Calculated properties

formula, symmetry, theory, remark, magnetic moment [μB per atom]
V2Tc, I4/mmm, r2SCAN, -, 0.00
CaZr2O5, C2/c, r2SCAN, -, 0.00
M′-type NdTaO4, -, PBEsol, 4f moments left out, 0.00
Sc4Zr2Cu8Be12Zn3, C2/m, r2SCAN, -, 0.00
Li2Pb3Cl8, C2/m, HSEsol, -, 0.00
Li2CdTiO4, I-42m, r2SCAN, -, 0.00
Ti5Ta2Si2N10, P-3m1, r2SCAN, -, 0.00
SrNbCN, Pmmn, r2SCAN, -, 0.00
Li2Ge(OH)6, P-3, r²SCAN+rVV10, -, 0.00
MgRhIn, F-43m, PBEsol, -, 0.00
Na2NbSbO6, R3, r2SCAN, -, 0.00
NaLi5Zn6V5SbO24, P1, PBEsol, -, 0.00